Simulation summary

Crystal & Case & Method & Remark & ΔE_B(Zn 1s, initial state) with respect to the pristine-film Zn average [eV] & Change in the atom's initial-state Zn 1s binding energy on introducing the defect [eV] \\
\hline
amorphous InGaZnO4 of low density (4.75 g/cm³) & Zn atom (bonded to 4 O; 2.75 Å from the defect) at an O vacancy holding one H (charge -1; as H on metal; the missing O was bonded to 1 Ga and 2 Zn; nearest metals Ga at 1.8 Å, Zn at 2.3 Å, Zn at 2.7 Å, In at 3.1 Å and Ga at 3.8 Å) & DFT-r2SCAN & not checked against measurements; a learned potential made the glass; metals trap two of the electrons, and in HSE06 such forms are almost never as stable as charge +1; without the cell's charged background, about 0.2 eV higher per unit of positive charge; with the core hole its sign may differ & -0.01 & 0.45 \\